Calculated properties

| Compound | Symmetry | Case | Theory | Remark | Typical distance from Zr to the nearest Zr [Å] | Typical distance from Zr to the nearest Si [Å] | Typical distance from Si to the nearest Si [Å] |
|---|---|---|---|---|---|---|---|
| zirconium silicide ZrSi₂ | #63 | randomly placed Si atoms on Zr sites, Zr-site fraction 18%, overall site fraction 5.9/100 | DFT (PBEsol) | many defects may have changed form on relaxing; not fully relaxed | 3.55 | 2.68 | 2.42 |